With r2SCAN+rVV10, we obtain for a parallel bilayer of WS2 with its upper layer shifted 5/12 of the cell's long diagonal from AbA AbA stacking (under a vertical pressure of 1 GPa, sites lettered from the bottom, anions in capitals, AbA BcB is at 1/3) (remark: not checked against measurements) a ΔH relative to AbA BcB of 10.92 meV per unit cell, a vertical distance between the nearest atomic planes of adjacent layers of 3.074 Å and an electrostatic potential of the top vacuum region relative to the bottom one of -44.3 mV.
Calculations on the intermediate structure of parallel bilayer WSe2 halfway between the AbA BcB and AbA CaC configurations (under a vertical pressure of 4 GPa, sites lettered from the bottom, anions in capitals) with optB86b-vdW (remark: not checked against measurements; sensitive to the choice of valence shells) yield a ΔH relative to AbA BcB of 41.14 meV per unit cell and a vertical distance between the nearest atomic planes of adjacent layers of 2.955 Å.
Calculations on a parallel bilayer of MoSe2 in AbA AbA stacking (under a vertical pressure of 2 GPa, sites lettered from the bottom, anions in capitals) with HSE06-D3(BJ) on r2SCAN+rVV10 geometries (remark: not checked against measurements; sensitive to the layer spacing, which this method didn't relax) yield a ΔH relative to AbA BcB of 211.97 meV per unit cell.
With r2SCAN+rVV10, we obtain for a parallel bilayer of H-MoTe2 with its upper layer shifted 1/6 of the cell's long diagonal from AbA AbA stacking (under a vertical pressure of 1 GPa, sites lettered from the bottom, anions in capitals, AbA BcB is at 1/3) (remark: not checked against measurements) a ΔH relative to AbA BcB of 79.78 meV per unit cell, a vertical distance between the nearest atomic planes of adjacent layers of 3.804 Å and an electrostatic potential of the top vacuum region relative to the bottom one of -12.4 mV.